Computed values

- CaLa2Zn in P4/mmm, +1.6% biaxial strain in the (100) plane: PET-OMat-S (machine-learned potential) (remark: without LO-TO splitting) ω_max(Γ) 131 cm-1
- Zr4MoPd in P4/mmm: MACE-MPA-0 (machine-learned potential) lowest q = 0 optical phonon frequency ν_opt (minus sign if imaginary) 65.17 cm-1
- SrTiPd2Al in I-4m2: r2SCAN density of states within about 0.2 eV of the Fermi energy 1.123 states/eV per atom, directionally averaged bare plasma frequency 2.967 eV, in-plane Drude plasma frequency 3.341 eV, bare c-axis plasma frequency ωp,c 2.021 eV, directionally averaged resistivity–mean free path product 14.33 10⁻¹⁶ Ω m², basal-plane ρλ 11.65 10⁻¹⁶ Ω m²
- tetragonal Sc2MnAgC in P4/mmm: PBEsol E_f -0.4 eV per atom
- monoclinic W3Te5Se in Cm: optB88-vdW E_f -0.1 eV per atom
- Co2Ni4In2BC in I4/mmm, on the lattice of Ir2Ni4In2BC: optB88-vdW density of states within about 0.2 eV of the Fermi energy 0.639 states/eV per atom, spin polarization near the Fermi level -13.96 %, maximum local spin moment 0.780 Bohr magnetons
- Mn4Al3Si in P4/mmm, +1.5% biaxial strain in the (001) plane: PBEsol net magnetization 0.8 μ_B/atom
- rhombohedral ZnAlBiTe in R3m: PET-OMat-S (machine-learned potential) C44 21.96 GPa, Poisson's ratio (Hill) 0.251, longitudinal sound velocity vl (polycrystalline) 3.582 km/s, transverse acoustic velocity vT in polycrystalline form 2.066 km/s, θD^el 215.7 K
- TiIrRhIn in I-4m2: PET-OMat-S (machine-learned potential) average volume per atom 16 Å³/atom
- orthorhombic SiSSe in Ima2, (010) in-plane biaxial strain of +1%: rVV10 (remark: doubtful: it relaxed to a cell whose proportions differ from the given one's by over 8%) lowest q = 0 optical phonon frequency ν_opt (minus sign if imaginary) 64.60 cm-1
- orthorhombic CaFe2Si2 in Fmmm: r2SCAN density of states within about 0.4 eV of the Fermi energy 0.512 states/eV per atom, spin polarization near the Fermi level 11.71 %, maximum local spin moment 2.282 Bohr magnetons
- orthorhombic Cd4SnS3Se2 in Imm2: PET-OMAD-S (machine-learned potential) (remark: without LO-TO splitting) ω_max(Γ) 225 cm-1
- HfAu in P4/mmm: r2SCAN intrinsic resistivity at 300 K 25 micro-ohm cm
- monoclinic CsRbTlInO4 in P2/m: PBEsol average volume per atom 17 Å³/atom
- Sc4CNO2 in I4/mmm: OFR2 density of states within about 0.2 eV of the Fermi energy 0.187 states/eV per atom
- tetragonal HfSb2 in P4/nmm: r2SCAN E_f -0.4 eV per atom
- SnSiGe2 in P3m1, +3% uniaxial strain along [1-100]: r2SCAN average strain perpendicular to the loading direction -0.627 %
- monoclinic Ca3Cd6BiSb2 in C2/m: TM (remark: doubtful: it includes the strain energy of another functional's geometry) E_f -0.4 eV per atom
- rhombohedral MoV2S6 in R-3: HSE06 density of states within about 0.2 eV of the Fermi energy 0.453 states/eV per atom
- tetragonal Na3O4F in I4/mmm: HSEsol density of states within about 0.2 eV of the Fermi energy 0.474 states/eV per atom
- hexagonal Ba2Mg2P2O in P6_3/mmc: HSE06 computed lowest direct bandgap 2.184 eV
- tetragonal Pt4Zn in I4/m: HSE06 computed bandgap 0.0 eV
- trigonal Mg2Au3Sb in P-3m1, lattice parameters set to Mg2Ir3Sb values: r2SCAN+SOC density of states within about 0.2 eV of the Fermi energy 0.259 states/eV per atom
- tetragonal SrRu2GeAs in I4mm: HSE06 lowest q = 0 optical phonon frequency ν_opt (minus sign if imaginary) 118.8 cm-1
- monoclinic wolframite-type CuWO4 in P2/c, (010) biaxial strain, ε∥ = +3%, ε⊥ = 0: PET-OMat-S (machine-learned potential) (remark: not the ground state) strain energy 15.10 meV/atom, average of the two in-plane principal stresses (tension taken as positive) 6.623 GPa
- orthorhombic Ag2CdGeSe2Te2 in Fmm2: HISS computed bandgap 0.7 eV
- zincblende CdTe in F-43m: HSE06 computed bandgap 1.5 eV; vs lab value: band gap 1.5 eV (sphalerite, at Γ)
- cubic TiFeNiAl in F-43m: PBEsol K0 187 GPa
- CdHg2STe2 in P3m1: r2SCAN average volume per atom 32 Å³/atom
- tetragonal BaVNiSb2 in I-4m2: PBEsol+DMFT highest long-lived on-site d-electron moment in the paramagnetic (PM) phase 1.617 Bohr magnetons, largest instantaneous d-shell magnetic moment 2.492 Bohr magnetons, effective mass enhancement 2.886
- Rb2BiSbO4 in C2: r2SCAN lowest q = 0 optical phonon frequency ν_opt (minus sign if imaginary) 56.71 cm-1, direction-averaged optical dielectric constant 3.577, long-wavelength index of refraction (isotropic average) 1.891
- NbRuAl in P-6m2: SCAN E_f -0.4 eV per atom